We ran GAM on a (110)-oriented surface of Zr-Au-Ga compound ZrAu2Ga (space group Fm-3m, cubic) (film 4.6 angstroms in thickness) and found that its workfunction is 4.25 eV.

We ran r2SCAN meta-GGA on neutral F at an interstitial site in Mg3CdZn2Se6 (magnesium cadmium zinc selenide) (space group Cm, monoclinic) (supercell size: 36 atoms) and found that its maximum host-atom displacement is 0.449 Å.